Simulation summary

Calculations on carbon replacing sulfur (CS) in 2H-WS$_{2}$ [P6$_{3}$/mmc, No. 194] with r2SCAN+rVV10 yield a net atomic charge of C from Bader analysis, defect charge state 0 of -1.06 e and a net atomic charge of C from Bader analysis, defect charge state -1 of -1.10 e.
Calculations on the aluminum–iron complex (Al$_{Si}$–Fe$_{i}$) in Si (charge +1, spin 2, about Cs symmetry, nucleus: Si with 4 Si at 2.34 to 2.41 Å and 1 Fe at 2.47 Å, 2.47 Å from the atom with the most spin, mean of 2 alike) with DD-PBE0 on HSE06 geometries (remark: the isotropic part lacks core polarization) yield an isotropic hyperfine constant a(²⁹Si) of 3.05 MHz and an anisotropic part b of the silicon-29 hyperfine interaction (where A∥ = a + 2b) of 1.09 MHz.
With detailed balance with unit sticking on r2SCAN+rVV10//rev-vdW-DF2, we obtain for SiH$_{4}$/W(110) (remark: the same calculation in rev-vdW-DF2 missed its lab check on binding energies) a log10(k$_{d}$/s⁻¹) for desorption at 200 °C of -17.7, a log10(k$_{d}$/s⁻¹) for desorption at 300 °C of -11.8 and a log10(k$_{d}$/s⁻¹) for desorption at 400 °C of -7.7.
With transition-state theory on rev-vdW-DF2//r2SCAN+rVV10, we obtain for the reaction O-H* + Ru(cymene)(chd) → O-Ru(cymene)(chd·H)* (Ru(cymene)(chd) = (1,3-cyclohexadiene)(p-cymene)ruthenium) on non-crystalline HfO$_{2}$ with 6.7 surface OH groups per square nanometer (1.19 nm² periodic slab, gas held at 10 Pa) (remark: this method missed its lab check on sticking probabilities; a lower path may exist; one patch of a glass that a learned potential made; the product can fall back, so it assumes a further step that takes 1 s) a log10 of the net rate per site in s⁻¹ at 150 °C, ignoring competing reactions of -8.6, a log10 of the net rate per site in s⁻¹ at 250 °C, ignoring competing reactions of -10.0, a log10 of the net rate per site in s⁻¹ at 350 °C, ignoring competing reactions of -11.0 and a log10 of the net rate per site in s⁻¹ at 450 °C, ignoring competing reactions of -11.7.